DFT results

formula	space group	system	theory	remark	result
carbon dioxide-III	-	at p = 2 GPa	rVV10	-	hole effective mass (harmonic mean over directions) 2.375 mₑ
trigonal Ti3TaTl2C2	P3m1, no. 156	-	SCAN	-	average DOS within approximately ±0.2 eV of the Fermi level 0.364 states/eV per atom
TiNi6Ge6	P6/mmm	-	PET-OMat-S (machine-learned potential)	-	elastic stiffness coefficient c44 63.06 GPa; isotropic Poisson ratio (VRH) 0.324; speed of sound (longitudinal, polycrystalline) 5.223 km s⁻¹; polycrystalline shear wave velocity 2.663 km s⁻¹; ΘD (elastic) 374.7 K
cubic Pd3Ge	Fm-3m, no. 225	-	PET-OMat-S (machine-learned potential)	-	volume 15.2 Å³ per atom
monoclinic C7H5P	Pc, no. 7	-	HSE06+D3	doubtful	hole effective mass (harmonic mean over directions) 2.775 mₑ
rhombohedral Ba2AuSe2Br	R-3m, no. 166	-	SCAN	-	volume 38.5 Å³ per atom
hexagonal MnIn2Al6	P-62c, no. 190	-	HSE06	doubtful: it includes the strain energy of another functional's geometry	heat of formation 0.14 eV atom⁻¹
Mg2ZrTiN4	P2/m	-	AM05	doubtful: it includes the strain energy of another functional's geometry	heat of formation -1.55 eV atom⁻¹
orthorhombic MoRuCoAl	Pmmm, no. 47	using the TaRuCoAl cell parameters	PBEsol+SOC	-	net magnetization 0.41 μB/atom
monoclinic PbSn2HgSe4	P2/m, no. 10	-	SCAN	-	average DOS within approximately ±0.4 eV of the Fermi level 0.285 states/eV per atom
Ti2ZrSiGe5	C2	-	r2SCAN	-	average DOS within approximately ±0.2 eV of the Fermi level 0.420 states/eV per atom
trigonal Ca2NiPtO6	P-3m1, no. 164	-	DD-PBE0	-	computed Eg^dir 2.709 eV
rhombohedral AgSb2Te4	R-3m, no. 166	-	r²SCAN+D3(BJ)	-	heat of formation -0.11 eV atom⁻¹
cubic Sc2Hg3Sb4	P-43m, no. 215	+3.6% uniaxial deformation along [110], cell otherwise fixed	PBEsol	-	computed Eg^dir 0.490 eV
orthorhombic LaFeCuAl5	Imm2, no. 44	sheared by +4.5% between the [001] and [010] axes	HSE06	-	computed band gap Eg 0.00 eV
rhombohedral ordered Sb2S0.5Se1.5Te	R3m, no. 160	-	r²SCAN+D3(BJ)	-	hole effective mass (harmonic mean over directions) 0.507 mₑ